DFT results

Q: What does DFT (PBEsol) give for yttrium-site hafnium in CsYZnTe3 [Cmcm] (substituted fraction x = 1/6) (remark: doubtful)?
A: The total magnetization of the cell is 0.500 μ_B and the maximum spin magnetic moment on a single atom is 0.216 μ_B.

Q: What does hybrid DFT (HSE06) give for a neutral oxygen vacancy (site 3 of 4) in MgZrNb2O8 [P2] (48 atoms per supercell) (remark: doubtful: two programs disagree under PBEsol)?
A: The total magnetization of the cell is 2 μ_B.

Task: estimate the WC result for sodium-site platinum in NaAg2BiBr6 [R3] (substituted fraction x = 1/4) (remark: doubtful).
Answer: total magnetization of the cell 0.249 μ_B and maximum spin magnetic moment on a single atom 0.151 μ_B

Q: What does DFT (r2SCAN) give for a neutral Sb vacancy (next to 1 Al and 3 In) in In6AlP5Sb2 [R3m] (42-atom cell) (remark: doubtful: the moment doesn't fit the electron count, so bands are partly filled on this k-mesh)?
A: The total magnetization of the cell is 0.840 μ_B and the maximum spin magnetic moment on a single atom is 0.104 μ_B.

Task: estimate the DFT-LDA result for a neutral Cd vacancy in BeCdSe2 [I-42d] (32-atom cell) (remark: doubtful: the moment doesn't fit the electron count, so bands are partly filled on this k-mesh).
Answer: total magnetization of the cell 1.109 μ_B and maximum spin magnetic moment on a single atom 0.115 μ_B

Task: estimate the optPBE-vdW result for a neutral V-on-Pt antisite (site 5 of 5) in TaVPt14 [P4/mmm] (32-atom cell) (remark: doubtful).
Answer: total magnetization of the cell 0.843 μ_B

Task: estimate the DFT (r2SCAN) result for sulfur-site chlorine in MgAg2SnS4 [P-42m] (substituted fraction x = 1/16).
Answer: total magnetization of the cell 1 μ_B and maximum spin magnetic moment on a single atom 0.191 μ_B

Task: estimate the optPBE-vdW result for aluminum-site germanium (site 2 of 2) in defect chalcopyrite HgAl2S4 (substituted fraction x = 1/16).
Answer: total magnetization of the cell 0.993 μ_B and maximum spin magnetic moment on a single atom 0.179 μ_B

Q: What does DFT (PBEsol) give for a neutral Sr vacancy in SrCoGe2 [R-3m] (32-atom cell) (remark: doubtful)?
A: The total magnetization of the cell is 4.299 μ_B.

Q: What does BLYP give for lithium-site iridium in lithium niobite (LiNbO2) (5.56% Ir substitution)?
A: The total magnetization of the cell is 2 μ_B and the maximum spin magnetic moment on a single atom is 1.375 μ_B.

Task: estimate the mBEEF result for a neutral aluminum vacancy in AlB6N7 [C2] (56 atoms per supercell).
Answer: total magnetization of the cell 3 μ_B and maximum spin magnetic moment on a single atom 0.486 μ_B

Task: estimate the DFT (PBEsol) result for palladium-site cobalt in PdCuGaO4 [Imma] (substituted fraction x = 1/4).
Answer: total magnetization of the cell 0.995 μ_B and maximum spin magnetic moment on a single atom 0.238 μ_B

Task: estimate the optB88-vdW result for a neutral S vacancy in H2ZnSO5 [C2/c] (36-atom cell).
Answer: total magnetization of the cell 6 μ_B and maximum spin magnetic moment on a single atom 1.483 μ_B

Task: estimate the DFT (r2SCAN) result for silicon-site vanadium in ZrSiO4 [I4_1/amd] (substituted fraction x = 1/8).
Answer: total magnetization of the cell 1 μ_B and maximum spin magnetic moment on a single atom 0.760 μ_B

Task: estimate the mTASK result for a neutral cadmium vacancy in CsLiCdO2 [C2/m] (30 atoms per supercell).
Answer: total magnetization of the cell 2 μ_B and maximum spin magnetic moment on a single atom 0.391 μ_B

Task: estimate the DFT (PBEsol) result for rhodium-site manganese in Sr3ScRhO6 [R-3c] (substituted fraction x = 1/4).
Answer: total magnetization of the cell 4 μ_B and maximum spin magnetic moment on a single atom 3.224 μ_B

Q: What does DFT-LDA give for yttrium-site hafnium in Y2LuAlO6 [R-3] (substituted fraction x = 1/8)?
A: The total magnetization of the cell is 0.999 μ_B and the maximum spin magnetic moment on a single atom is 0.281 μ_B.

Task: estimate the r2SCAN+D4 result for a neutral copper interstitial in FrLiPo [P4/nmm] (24 atoms per supercell).
Answer: total magnetization of the cell 0.970 μ_B and maximum spin magnetic moment on a single atom 0.454 μ_B

Q: What does DFT (PBEsol) give for magnesium-site bismuth in ringwoodite (Mg2SiO4) (25% Bi substitution) (remark: doubtful: the moment doesn't fit the electron count, so bands are partly filled on this k-mesh)?
A: The total magnetization of the cell is 0.787 μ_B and the maximum spin magnetic moment on a single atom is 0.147 μ_B.

Task: estimate the DFT (PBEsol) result for a neutral gallium vacancy in AuGaSe2 [P4_2/m] (32 atoms per supercell).
Answer: total magnetization of the cell 1 μ_B and maximum spin magnetic moment on a single atom 0.175 μ_B

Q: What does SCAN+rVV10 give for Al substituting for Sn in SnS2 [I-42d] (1 in 10)?
A: The total magnetization of the cell is 1 μ_B and the maximum spin magnetic moment on a single atom is 0.096 μ_B.

Task: estimate the r2SCAN+rVV10 result for a neutral magnesium vacancy in MgCdZn2O4 [I-4] (32 atoms per supercell).
Answer: total magnetization of the cell 2 μ_B and maximum spin magnetic moment on a single atom 0.436 μ_B

Q: What does DFT (PBEsol) give for a neutral arsenic vacancy (site 3 of 5) in GaAl6P2As5 [R3m] (42 atoms per supercell) (remark: doubtful: the moment doesn't fit the electron count, so bands are partly filled on this k-mesh)?
A: The total magnetization of the cell is 0.625 μ_B and the maximum spin magnetic moment on a single atom is 0.051 μ_B.

Q: What does DFT (r2SCAN) give for a neutral Y vacancy (site 1 of 2) in Y2Sc3InN6 [Pm] (24-atom cell) (remark: doubtful: the moment doesn't fit the electron count, so bands are partly filled on this k-mesh)?
A: The total magnetization of the cell is 2.771 μ_B and the maximum spin magnetic moment on a single atom is 0.471 μ_B.

Task: estimate the TM result for neutral copper on the lutetium site in LaLuCu2O2Se2 [P4mm] (32 atoms per supercell) (remark: doubtful: the moment doesn't fit the electron count, so bands are partly filled on this k-mesh).
Answer: total magnetization of the cell 1.012 μ_B and maximum spin magnetic moment on a single atom 0.583 μ_B

Task: estimate the r2SCAN50 result for V substituting for Si in monoclinic Cu2SiS3 [Cc] (25% V).
Answer: total magnetization of the cell 1 μ_B and maximum spin magnetic moment on a single atom 1.809 μ_B

Task: estimate the r2SCAN+rVV10 result for Zr substituting for Cd in chalcopyrite CdGeP2 [I-42d] (1 in 16).
Answer: total magnetization of the cell 2 μ_B and maximum spin magnetic moment on a single atom 0.719 μ_B

Q: What does DFT (r2SCAN) give for a neutral aluminum interstitial in CdAl2S3Se [P1] (35 atoms per supercell)?
A: The total magnetization of the cell is 1 μ_B and the maximum spin magnetic moment on a single atom is 0.234 μ_B.

Q: What does PBEsol+U give for Sn substituting for Co in Ca3ScCoO6 [R-3c] (1 in 4)?
A: The total magnetization of the cell is 11 μ_B and the maximum spin magnetic moment on a single atom is 3.013 μ_B.

Q: What does DFT (r2SCAN) give for silicon-site iridium in CdI2-type SiS2 (substituted fraction x = 1/9)?
A: The total magnetization of the cell is 0.972 μ_B and the maximum spin magnetic moment on a single atom is 0.344 μ_B.

Task: estimate the DFT (PBEsol) result for neutral iodine on the bismuth site in ErBi2O4I [P4/mmm] (32 atoms per supercell).
Answer: total magnetization of the cell 12 μ_B and maximum spin magnetic moment on a single atom 2.845 μ_B

Q: What does r2SCAN+D3(BJ) give for oxygen-site nitrogen (site 2 of 4) in Na2BSO4F3 [P-1] (12.5% N substitution)?
A: The total magnetization of the cell is 1 μ_B and the maximum spin magnetic moment on a single atom is 0.523 μ_B.